At the HSE06 hybrid DFT level, Al4 Pt1 Rh2 (R$\bar{3}$m, no. 166) shows a theoretical bandgap of 0.00 eV. Measurements on AgBr (Fm-3m) find a band gap of 2.8 eV (probably optical gap). According to HSE06@PBE, rock-salt AgBr (Fm-3m) has a theoretical bandgap of 1.94 eV. According to WC, Pd1 Pt1 V1 (Pmmm, no. 47) (1/1 SL) has a theoretical bandgap of 0.00 eV. At the vdW-DF3-opt2 level, Co2 Cu1 O4 Pt1 (P2/c, no. 13) (2/2 SL) shows a theoretical bandgap of 0.00 eV. According to BEEF-vdW, Fe2 La1 Sn2 (I4/mmm, no. 139) has a theoretical bandgap of 0.00 eV. In experiments on GeO2 (rutile, P42/mnm), the band gap is 4.68 eV. According to DD-RSH-CAM, α-cristobalite GeO2 (P41212) has a theoretical bandgap of 7.91 eV. According to DFT (PBEsol), Ba2Au2GaSn (Pmc21) (1 + 1 superlattice) has a theoretical bandgap of 0.00 eV. At the mBEEF level, Au1 Pd1 Sn8 (C222, no. 21) (1/1 SL) shows a theoretical bandgap of 0.00 eV. At the DFT (PBEsol) level, As1 Ir1 La1 Ru1 Si1 (P4mm, no. 99) (2/2 SL) shows a theoretical bandgap of 0.00 eV. According to DFT (PBEsol), Co1 Cr1 Ti2 (P4/mmm, no. 123) has a theoretical bandgap of 0.00 eV. At the HSE12 level, Fe1 Se2 Zr6 (P$\bar{6}$2m, no. 189) shows a theoretical bandgap of 0.00 eV. According to r2SCANh, Rh2BiSbS2 (P21) (2 + 2 superlattice) has a theoretical bandgap of 1.20 eV. At the MS0 level, Ir2 Rh2 Y3 Zr1 (P4/mmm, no. 123) (4/4 SL) shows a theoretical bandgap of 0.00 eV. At the DFT (PBEsol) level, Co1 Ge2 V1 (P4/nmm, no. 129) shows a theoretical bandgap of 0.00 eV. At the DFT (PBEsol) level, Co1 Nb1 Ta1 (P4/nbm, no. 125) (2/2 SL) shows a theoretical bandgap of 0.00 eV. According to HSEsol, Ag1 H4 Li3 S2 Se2 (P2, no. 3) (2/2 SL) has a theoretical bandgap of 3.46 eV. At the HSE06 hybrid DFT level, Ag1 Cu1 Ga1 Sc1 (F$\bar{4}$3m, no. 216) shows a theoretical bandgap of 0.00 eV. According to HSE06 hybrid DFT, Al1 O4 V1 (Fd$\bar{3}$m, no. 227) has a theoretical bandgap of 4.47 eV. According to HSE06 hybrid DFT, Co1 Pt2 (I4/mmm, no. 139) has a theoretical bandgap of 0.00 eV. According to evGW@r2SCAN, Ag2 Ge1 S1 Te2 (Cmc2$_{1}$, no. 36) has a theoretical bandgap of 0.83 eV. According to r2SCAN meta-GGA, Ag1 Cs3 Cu1 I1 (P4/mmm, no. 123) (1/1 SL) has a theoretical bandgap of 0.18 eV. According to DFT-LDA, Al1 As1 In1 N1 (P3m1, no. 156) has a theoretical bandgap of 0.00 eV. At the HSE06 hybrid DFT level, Ir2 Pd1 Pt2 V1 (C2/m, no. 12) (1/1 SL) shows a theoretical bandgap of 0.00 eV. According to r2SCAN meta-GGA, CoNiPt2 (Pmmm) (2 + 2 superlattice) has a theoretical bandgap of 0.00 eV. According to HSE06 hybrid DFT, As2 C1 Cs1 K1 (Cm, no. 8) (3/3 SL) has a theoretical bandgap of 1.90 eV. At the r2SCAN+D3(BJ) level, Mg1 Sb4 Sn2 Zn1 (I$\bar{4}$, no. 82) (1/1 SL) shows a theoretical bandgap of 0.39 eV. At the DFT-LDA level, Ba1 Cs1 Sb1 (P6$_{3}$/mmc, no. 194) shows a theoretical bandgap of 0.43 eV. At the WC level, Nb1 Pt2 Si2 Ti1 (P2$_{1}$/c, no. 14) (2/2 SL) shows a theoretical bandgap of 0.00 eV. At the DFT (PBEsol) level, Ba1 Bi1 H1 Zn1 (P3m1, no. 156) shows a theoretical bandgap of 0.41 eV. According to PBEsol+SOC, Cd3 Tm1 (Pm$\bar{3}$m, no. 221) has a theoretical bandgap of 0.00 eV. According to HSE06 hybrid DFT, Hf1 Nb1 S2 Te2 (P3m1, no. 156) has a theoretical bandgap of 0.00 eV. At the r2SCAN-L level, Co1 Mo1 Ru1 (P6$_{3}$/mmc, no. 194) shows a theoretical bandgap of 0.00 eV.